Simulation summary

wurtzite ZnO in P63mc, Li on Zn's site next to S on O's site by HSE06 (remark: Li_Zn–S_O(+3) has rearranged away from the named sites; Li_Zn–S_O(+3) may not be converged; a level of Li_Zn(0) may be missing; Li_Zn probably holds its hole too weakly here; the host may rearrange around S_O(+2)) -> complex binding energy (positive if bound) for Li(Zn) (q = 0) + S(O) (q = +2) + h⁺ → (Li(Zn)–S(O)) (q = +3) 2.80 eV
bixbyite indium sesquioxide in Ia-3, complex formed by C replacing O and Ge replacing In by r2SCAN -> complex binding energy (positive if bound) for C(O) (q = +2) + Ge(In) (q = +1) → (C(O)–Ge(In)) (q = +3) 0.95 eV
monoclinic IGZO (InGaZnO4) in P2/m, complex formed by a F interstitial and a H interstitial, ordered alloy phase by PBE0 (remark: F_i can rearrange into a lower defect) -> complex binding energy (positive if bound) for F(i) (q = 0) + H(i) (q = +1) → (F(i)–H(i)) (q = +1) 0.41 eV, complex binding energy (positive if bound) for F(i) (q = -1) + H(i) (q = +1) → (F(i)–H(i)) (q = 0) 0.76 eV
cubic calcium fluoride, complex formed by La replacing Ca and a F interstitial by r2SCAN (remark: the host may rearrange around La_Ca–F_i(-2); the host may rearrange around La_Ca(-1)) -> complex binding energy (positive if bound) for La(Ca) (q = -1) + F(i) (q = -1) → (La(Ca)–F(i)) (q = -2) -0.12 eV
monoclinic hafnium dioxide in P2_1/c, complex formed by Ca replacing Hf and Ta replacing Hf by HSE06 -> complex binding energy (positive if bound) for Fermi energy at mid-gap 0.61 eV, complex binding energy (positive if bound) for Fermi energy at the conduction band edge -0.31 eV
zinc-blende AlAs in F-43m, Si on Al's site next to a vacancy of Al by HSE06 (remark: Si_Al–v_Al can rearrange into a lower defect; v_Al can rearrange into a lower defect) -> complex binding energy (positive if bound) for Fermi energy at mid-gap 0.85 eV, complex binding energy (positive if bound) for Fermi energy at the conduction band edge 1.12 eV, complex binding energy (positive if bound) for neutral defects 1.93 eV
anatase titania, complex formed by N replacing O and Y replacing Ti by HSE06 (remark: N_O–Y_Ti(+4) has rearranged away from the named sites; N_O–Y_Ti(+4) may not be converged; the host may rearrange around N_O–Y_Ti(+4)) -> complex binding energy (positive if bound) for Fermi energy at mid-gap 0.36 eV
sapphire (aluminium oxide), complex formed by C replacing Al and Zr replacing Al by HSE06 (remark: C_Al–Zr_Al(-4) has rearranged away from the named sites; the host may rearrange around C_Al–Zr_Al(-4); the host may rearrange around C_Al(-3)) -> complex binding energy (positive if bound) for Fermi energy at the conduction band edge 4.13 eV